HSE06 gives an O vacancy filled by one H in amorphous In-Ga-Sn oxide, In:Ga:Sn atomic ratio 1:1:1 (site mean) (remark: a learned potential made the glass; not checked against measurements; leaves out levels buried in the valence band, so may be too shallow; some of its traps are shallow in r2SCAN, and may ionise in a larger cell) a filled Kohn-Sham defect level relative to the conduction band minimum (charge -1) of -0.77 eV.
HSE06 gives interstitial H in amorphous In-Sn oxide (In:Sn = 9:1) (mean over sites) (remark: a learned potential made the glass; not checked against measurements; leaves out levels buried in the valence band, so may be too shallow; some of its traps are shallow in r2SCAN, and may ionise in a larger cell) a filled Kohn-Sham defect level relative to the conduction band minimum (charge -1, as a hydroxyl beside two trapped electrons) of -0.40 eV.
HISS gives V_O in a-In-Al-Zn-O (In:Al:Zn = 3:1:2) (site mean) (remark: a learned potential made the glass; leaves out levels buried in the valence band, so may be too shallow; some of its traps are shallow in r2SCAN, and may ionise in a larger cell) a filled Kohn-Sham defect level relative to the conduction band minimum (charge 0) of -1.71 eV.
HSE06 gives a single H trapped at an O vacancy in amorphous In–Mg–O with an In:Mg cation ratio of 5:1 (site mean) (remark: a learned potential made the glass; not checked against measurements; only 6 of 12 sites gave a value; leaves out levels buried in the valence band, so may be too shallow; some of its traps are shallow in r2SCAN, and may ionise in a larger cell) a filled Kohn-Sham defect level relative to the conduction band minimum (charge -1) of -0.57 eV.
r2SCAN predicts that oxygen vacancy (V_O) in amorphous indium silicon oxide with In:Si = 14:1 (site mean) (remark: a learned potential made the glass; probably too shallow; leaves out levels buried in the valence band, so may be too shallow; some of its traps are shallow in r2SCAN, and may ionise in a larger cell) has a filled Kohn-Sham defect level relative to the conduction band minimum (charge 0) of -0.36 eV.
r2SCAN gives oxygen vacancy (V_O) in amorphous indium tin oxide with In:Sn = 5:1 (site mean) (remark: a learned potential made the glass; probably too shallow; leaves out levels buried in the valence band, so may be too shallow; some of its traps are shallow in r2SCAN, and may ionise in a larger cell) a filled Kohn-Sham defect level relative to the conduction band minimum (charge 0) of -0.21 eV.
r2SCAN gives interstitial H in amorphous In2O3 (in cells of 150 atoms) (site mean) (remark: a learned potential made the glass; not checked against measurements; leaves out levels buried in the valence band, so may be too shallow; some of its traps are shallow in r2SCAN, and may ionise in a larger cell) a filled Kohn-Sham defect level relative to the conduction band minimum (charge -1, as a hydroxyl beside two trapped electrons) of 0.04 eV.
DD-PBE0 predicts that interstitial hydrogen in amorphous indium tungsten zinc oxide (In:W:Zn = 3:1:2) (site mean) (remark: a learned potential made the glass; not checked against measurements; leaves out levels buried in the valence band, so may be too shallow) has a filled Kohn-Sham defect level relative to the conduction band minimum (charge -1, as a hydroxyl beside two trapped electrons) of -2.22 eV.
DD-PBE0 predicts that an O vacancy holding one H in amorphous In-Hf oxide (In:Hf = 5:1) (mean over sites) (remark: a learned potential made the glass; not checked against measurements; leaves out levels buried in the valence band, so may be too shallow; some of its traps are shallow in r2SCAN, and may ionise in a larger cell) has a filled Kohn-Sham defect level relative to the conduction band minimum (charge -1) of -1.32 eV.